Computed values

orthorhombic Ti3PO in Cmcm by r2SCAN meta-GGA -> EFG V_zz (P) -1.51 ×10²¹ V/m², EFG asymmetry (P) 0.58, EFG V_zz (O) 2.91 ×10²¹ V/m², EFG asymmetry (O) 0.13, magnitude of e²qQ/h at the O site 1.80 MHz, highest pure quadrupole resonance frequency of oxygen 0.539 MHz
tetragonal Sr2Ag4InGe3 in P-4m2 by r2SCAN meta-GGA -> EFG V_zz (Sr) 2.38 ×10²¹ V/m², EFG asymmetry (Sr) 0.51, magnitude of e²qQ/h at the Sr site 17.6 MHz, highest pure quadrupole resonance frequency of strontium 2.86 MHz, EFG V_zz (In) -9.21 ×10²¹ V/m², EFG asymmetry (In) 0.00
orthorhombic BaSrMgSe3 in Pnma by r²SCAN+rVV10 -> EFG V_zz (Ba) -6.14 ×10²¹ V/m², EFG asymmetry (Ba) 0.63, magnitude of e²qQ/h at the Ba site 35.0 MHz, highest pure quadrupole resonance frequency of barium 18.6 MHz, EFG V_zz (Sr) -2.05 ×10²¹ V/m², EFG asymmetry (Sr) 0.48
Rb2BaSn2Te4 in C2/m by r²SCAN+rVV10 -> EFG V_zz (Rb) -1.79 ×10²¹ V/m², EFG asymmetry (Rb) 0.03, magnitude of e²qQ/h at the Rb site 5.77 MHz, highest pure quadrupole resonance frequency of rubidium 2.89 MHz, EFG V_zz (Ba) -4.45 ×10²¹ V/m², EFG asymmetry (Ba) 0.84